## Mg2ScS3 in P-3m1
r2SCAN meta-GGA results
daylight through a 10 nm film: 89 %
width of hyperbolic range: 0.91 eV
mean interband ε2 from 800 to 2500 nm: 0.25

## CuCoHfS4 in Imma
r2SCAN meta-GGA results
electron density of states mass: 1.9 m_e
effective density of conduction states at 300 K: 6.5e+19 per cm³
distance to the next conduction band: 0.00 eV
hole mass: 0.95 m_e
hole density of states mass: 2.0 m_e
effective density of valence states at 300 K: 7e+19 per cm³

## La3Rh2Si4 in C2/m, no. 12
r2SCAN meta-GGA results
electrons per atom (filled shells, La 5d): 2.1
band centre from the Fermi level (filled shells, La 5d): -2.40 eV
electrons per atom (filled shells, La 4f): 0.2
band centre from the Fermi level (filled shells, La 4f): -1.72 eV
electrons per atom (filled shells, Rh 4d): 8.4
band centre from the Fermi level (filled shells, Rh 4d): -2.64 eV

## MgHg3Te4 in P-43m, no. 215
r2SCAN+rVV10 results
gap slope with pressure: 73.8 meV/GPa
calculated gap slope with log volume: -3.09 eV
calculated least direct gap slope with log volume: -3.09 eV
hydrostatic bulk modulus: 41.8 GPa

## C7H6AgF3N2O2 in P-1, no. 2
r2SCAN+rVV10 results
elastic constant (C44): 7.2 GPa
elastic constant (C55): 7.8 GPa
elastic constant (C66): 14.2 GPa
elastic constant (C14): -0.4 GPa
elastic constant (C15): 1.3 GPa
elastic constant (C16): -5.7 GPa

## C11H10F2O2 in P-1, no. 2
r2SCAN+rVV10 results
mean electron effective mass: 6.70 electron masses

## NaClF2 in P63/mmc
r2SCAN shifted to the HSE06 gap results
onset of direct absorption at 1 per μm: 5.47 eV
calculated onset above band gap: 1.27 eV
onset of direct absorption at 10 per μm: 6.83 eV
direct absorption at 589 nm: 0.00 per μm
efficiency of an ideal solar cell 0.5 μm thick by direct absorption: 0.0 %

## Cs3VS4 in Pnma, no. 62
r2SCAN + spin-orbit coupling results
valence spin splitting: 0.00 meV
valence spin splitting coefficient α: 0.00 eV Å
conduction spin splitting: 0.00 meV
conduction spin splitting coefficient α: 0.00 eV Å